C10H6Br2AgAt4N2 (space group P-1), at 1 GPa; HSE06+D3(BJ); volume: 17.1 Å³/atom
ScAu6Zn (space group Cm, #8); MACE-MPA-0 (machine-learned potential); volume: 17.8 Å³/atom
Cs2NaCoC6N6 (space group Fm-3m); LDA; hole mass (harmonic mean over directions): 5.023 m_e
MnNi3S4 (space group P-43m, #215); vdW-DF-C09 (remark: without LO-TO splitting); highest zone-center phonon: 426 cm-1
Mo6Co (space group R-3m, #166), at a pressure of 1.5 GPa; r2SCAN; density of states within about 0.2 eV of the Fermi level: 0.689 states/eV per atom; spin polarisation near the Fermi level: 6.73 %; largest spin moment on one atom: 1.877 μB
Al4SiO8 (space group C2/m, #12), -1.2% (001) biaxial strain; HSE06; computed band gap: 6.85 eV [observed: unstrained Al4SiO8 (mullite, Pbam): band gap = 7.7 eV (single crystal, electron energy loss)]
PbSnO2 (space group Pmmn, #59); LDA (remark: doubtful: it includes the strain energy of another functional's geometry); formation energy: -1.15 eV/atom
HfPd2In (space group P4/mmm, #123), -0.75% [100] uniaxial strain; PET-OMat-S (machine-learned potential); volume: 18.5 Å³/atom
B3AlP3As (space group Pmm2, #25); LDA (remark: doubtful: it includes the strain energy of another functional's geometry); formation energy: -0.22 eV/atom
Sc2SeTe2 (space group R3m, #160), +1.2% (0001) biaxial strain; r2SCAN+rVV10; lattice constant a: 4.078 Å; lattice constant c: 59.21 Å; density: 4.954 g/cm³; mean distance to the nearest neighbour: 2.821 Å; shortest distance from Se to its first shell of neighbours: 2.642 Å; longest distance from Se to its first shell of neighbours: 2.898 Å
CdMg2ZnS4 (space group P3m1, #156); AM05; hole mass (harmonic mean over directions): 0.550 m_e; shear modulus (Hill average): 19.90 GPa; Young's modulus (Hill average): 53.69 GPa; elastic constant C11: 85.12 GPa; elastic constant C12: 46.77 GPa
beta-lead dioxide, +1% (001) biaxial strain; SCAN+rVV10; reflectance at 589 nm: 19.72 %; refractive index at 589 nm: 2.423; extinction coefficient at 589 nm: 0.597; refractive index at 193 nm: 1.764; extinction coefficient at 193 nm: 0.819 [observed: unstrained PbO2 (plattnerite, rutile type, P42/mnm): refractive index = 2.3 (at 589 nm, mean)]
CsRbH2 (space group P4/mmm, #123), -2.4% (110) biaxial strain; PET-MAD-S 1.6 (machine-learned potential); volume: 24.7 Å³/atom
KBaBi (space group P-62m, #189); r2SCAN; elastic constant C13: 12.76 GPa; elastic constant C33: 42.23 GPa; elastic constant C44: 13.81 GPa; Poisson's ratio (Hill average): 0.254; longitudinal speed of sound in a polycrystal: 2.785 km/s; transverse speed of sound in a polycrystal: 1.599 km/s
C6H8N2 (space group P21/c, #14), at a pressure of 3 GPa; DSH; computed smallest direct gap: 5.856 eV
CdBH5 (space group C2/c, #15), biaxially strained by -1.5% in the (001) plane, cell otherwise fixed; HSE06; mean distance to the nearest neighbour: 1.401 Å; shortest distance from Cd to its first shell of neighbours: 1.836 Å; longest distance from Cd to its first shell of neighbours: 1.836 Å
Ga5Al3Te3Se5 (space group P3m1, #156), +2.4% shear deformation between [11-20] and [1-100]; rev-vdW-DF2; electron effective mass: 0.12 m_e
kesterite CZTS; HSE06; computed band gap: 1.48 eV
Li4CrFe3O8 (space group P2/m), -0.8% biaxial strain in the (001) plane; CHGNet 0.3.0 (machine-learned potential); volume: 9.3 Å³/atom
Hf4BP3 (space group Pm-3m, #221), at a pressure of 3 GPa; HSE12s; density of states within about 0.2 eV of the Fermi level: 0.232 states/eV per atom
MoWPt4 (space group C2/m, #12), -0.8% (100) biaxial strain; EAM (force field); energy relative to the unstrained cell: 1.624 meV/atom; mean in-plane stress, positive in tension: -2.118 GPa
FePSe (space group P21/c, #14), +0.75% [001] uniaxial strain; PBEsol (remark: doubtful: the gap is so narrow that the bands may be inverted); hole mass (harmonic mean over directions): 0.930 m_e
MnCoAl (space group I4mm, #107); RPA@PBEsol (remark: doubtful: it includes the strain energy of another functional's geometry); formation energy: -0.17 eV/atom
Ba3Sr3SnPb2Ge3 (space group C2); r2SCAN; lattice constant a: 10.31 Å; lattice constant b: 12.24 Å; lattice constant c: 6.790 Å; density: 5.645 g/cm³; mean distance to the nearest neighbour: 3.159 Å; β of the conventional cell: 101.7 °